Computed values

CuFO3Ru [P-1, No. 2] was studied in r2SCAN shifted to the HSE06 gap, where its refractive index at 589 nm in a direction 20° from the b axis equals 2.89, its refractive index n at 24° from [100] (λ = 589 nm) equals 3.37 and its n(589 nm) at 15° from c equals 3.48.
Within r2SCAN+rVV10 shifted to the HSE06 gap, InNaSTe [Cc, No. 9] is found to have a n(589 nm) at 8° from c of 2.42, a refractive index at 589 nm for light polarized almost perpendicular to the bc plane of 2.62 and a RI at 589 nm (along b) of 2.65.
Within r2SCAN shifted to the HSE06 gap + SOC, Sr3PbTe4 [P4/mmm] is found to have an ordinary refractive index at 589 nm of 3.96 and a refractive index at 589 nm for light polarized along c of 3.19.
Within r2SCAN+rVV10 shifted to the HSE06 gap, Ca2AcPaP4 [P2/m] is found to have a refractive index at 589 nm for light polarized almost perpendicular to the bc plane of 2.96, a RI at 589 nm (along b) of 3.54 and a n(589 nm) at 4° from c of 3.89.
Within r2SCAN shifted to the HSE06 gap, CrVO4-type indium phosphate is found to have a refractive index along the a axis at 589 nm of 1.74, a RI at 589 nm (along b) of 1.71 and a refractive index at 589 nm for light polarized along c of 1.74. As measured, it has a refractive index of 1.608 (orthorhombic, least principal value).
C18H14FNO3S [P-1] was studied in r2SCAN+rVV10 shifted to the HSE06 gap, where its n(589 nm) at 52° from c equals 1.72, its refractive index at 589 nm in a direction 39° from the b axis equals 1.80 and its n(589 nm) at 39° from c equals 1.90.
Within r2SCAN+rVV10 shifted to the HSE06 gap, Al2Po3 [Imm2, No. 44] is found to have a refractive index along the a axis at 589 nm of 3.24, a RI at 589 nm (along b) of 3.62 and a refractive index at 589 nm for light polarized along c of 3.73.
BeTe2Zn [Pna21, No. 33] was studied in r2SCAN shifted to the HSE06 gap + SOC, where its refractive index along the a axis at 589 nm equals 2.83, its RI at 589 nm (along b) equals 2.86 and its refractive index at 589 nm for light polarized along c equals 2.88.
Pm2PrRb3S6 [C2/m, No. 12] was studied in r2SCAN+rVV10 shifted to the HSE06 gap, where its refractive index n for 589 nm light polarised normal to (001) equals 2.18, its refractive index along the a axis at 589 nm equals 2.31 and its RI at 589 nm (along b) equals 2.31.
Within r2SCAN shifted to the HSE06 gap, AsPRu [P2/m, No. 10] is found to have a RI at 589 nm (along b) of 4.60, a refractive index n at 20° from [100] (λ = 589 nm) of 5.10 and a n(589 nm) at 18° from c of 5.44.
KAuS [Cmcm] was studied in r2SCAN+rVV10 shifted to the HSE06 gap, where its refractive index along the a axis at 589 nm equals 2.06, its RI at 589 nm (along b) equals 2.37 and its refractive index at 589 nm for light polarized along c equals 2.53.
Within r2SCAN+U+rVV10 shifted to the HSE06 gap, KCdMnCl6 [C2/c] is found to have a refractive index n at 25° from [100] (λ = 589 nm) of 1.56, a n(589 nm) at 29° from c of 1.91 and a RI at 589 nm (along b) of 2.04.
Within r2SCAN+rVV10 shifted to the HSE06 gap, CoTe4Y5 [I4/m, No. 87] is found to have an ordinary refractive index at 589 nm of 3.50 and a refractive index at 589 nm for light polarized along c of 3.32.
Within r2SCAN+rVV10 shifted to the HSE06 gap, K2P2Sn [Ibam, No. 72] is found to have a refractive index along the a axis at 589 nm of 2.52, a RI at 589 nm (along b) of 2.55 and a refractive index at 589 nm for light polarized along c of 2.89.
Within r2SCAN+rVV10 shifted to the HSE06 gap, K2AlBr5 [I4mm] is found to have an ordinary refractive index at 589 nm of 1.76 and a refractive index at 589 nm for light polarized along c of 1.71.
Be2F8InK [C2/m, No. 12] was studied in r2SCAN shifted to the HSE06 gap, where its RI at 589 nm (along b) equals 1.37, its n(589 nm) for E ⊥ bc equals 1.37 and its refractive index at 589 nm for light polarized along c equals 1.38.
Nb4O5 [P42/nmc, No. 137] was studied in r2SCAN shifted to the HSE06 gap, where its ordinary refractive index at 589 nm equals 3.98 and its refractive index at 589 nm for light polarized along c equals 3.75.
Tl2MgCrF6 [I4/mmm] was studied in r2SCAN+U shifted to the HSE06 gap, where its ordinary refractive index at 589 nm equals 1.78 and its refractive index at 589 nm for light polarized along c equals 1.80.
Within r2SCAN shifted to the HSE06 gap, O11P3RuSi [R-3c, No. 167] is found to have an ordinary refractive index at 589 nm of 1.73 and a refractive index at 589 nm for light polarized along c of 1.69.
Within r2SCAN+rVV10 shifted to the HSE06 gap, ClI2N3Sr6 [P-3m1, No. 164] is found to have an ordinary refractive index at 589 nm of 2.28 and a refractive index at 589 nm for light polarized along c of 2.33.
Within r2SCAN+U shifted to the HSE06 gap, TlTiVF6 [C2/c] is found to have a refractive index (589 nm, nearly ⊥ ab plane) of 1.57, a RI at 589 nm (along b) of 1.59 and a refractive index n at 5° from [100] (λ = 589 nm) of 1.61.
Within r2SCAN shifted to the HSE06 gap + SOC, At3La [Cmcm, No. 63] is found to have a refractive index along the a axis at 589 nm of 3.07, a RI at 589 nm (along b) of 2.73 and a refractive index at 589 nm for light polarized along c of 3.05.
InO9V3 [C2/c, No. 15] was studied in r2SCAN shifted to the HSE06 gap, where its RI at 589 nm (along b) equals 1.99, its refractive index n at 26° from [100] (λ = 589 nm) equals 2.01 and its n(589 nm) at 62° from c equals 2.01.
Within r2SCAN+U+rVV10 shifted to the HSE06 gap, KPbFe2I8 [P1] is found to have a refractive index at 589 nm in a direction 31° from the b axis of 2.47, a refractive index n at 58° from [100] (λ = 589 nm) of 2.52 and a n(589 nm) at 15° from c of 2.60.